First-principles data

- O3-NaScO2 (space group R-3m): DFT-r2SCAN bulk modulus K 115 GPa
- C15 ScAl2 (space group Fd-3m, no. 227): DFT-PBEsol bulk modulus K 93 GPa
- Rb3Au3I8 (space group C2/c): r²SCAN+rVV10 bulk modulus K 15 GPa
- Nd3ZnN (space group Pnma, no. 62): DFT-r2SCAN bulk modulus K 75 GPa
- ThAl2 (space group P6/mmm, no. 191): DFT (LDA) bulk modulus K 95 GPa
- FeCo4Ga (space group P3m1, no. 156): DFT-r2SCAN bulk modulus K 186 GPa
- Pd4AgAl (space group C2/m, no. 12): DFT-r2SCAN bulk modulus K 154 GPa
- Heusler Ru2CrSn: DFT-r2SCAN bulk modulus K 220 GPa
- W2OsB2 (space group Pnnm, no. 58): DFT-r2SCAN bulk modulus K 365 GPa
- Hf2Ti3C4 (space group C2/m, no. 12): DFT-r2SCAN bulk modulus K 201 GPa
- NdTaO4 (space group P2/c, no. 13): DFT-r2SCAN bulk modulus K 159 GPa
- La2Pd6P3 (space group P-62m, no. 189): DFT-PBEsol bulk modulus K 141 GPa